Simulation summary

KNaNb2O6 [Pm]; r2SCAN meta-GGA; average volume per atom: 12.7 Å^3/atom